DFT results

rSCAN predicts that Cr3Hf2ZrN6 in Amm2 (at 12 GPa) has an electronic density of states near the Fermi level (within about 0.4 eV) of 0.266 states/eV per atom, a degree of spin polarisation around EF of 3.78 % and a largest local magnetic moment (spin contribution) of 2.748 Bohr magnetons.
DFT (PBEsol) predicts that SnCuNi₂ in Ama2, no. 40 (biaxial ε∥ = +0.5%, (001) plane) has a unit cell dimension a of 4.258 Å, a b of 9.268 Å, a unit-cell parameter c of 5.225 Å, a ρ_calc of 9.652 g/cm³, an average nearest-neighbour interatomic distance of 2.526 Å and a minimum first-shell distance around Cu of 2.497 Å.
DFT (PBEsol) predicts that TiSiC₂ in P3m1, no. 156 (P3m1-type order, 38% pairs of dissimilar atoms) has a computed energy gap of 1.02 eV.
DFT (PBE) predicts that AlF3 in R-3c (on the lattice of RhF3) has an electron effective mass of 0.54 mₑ.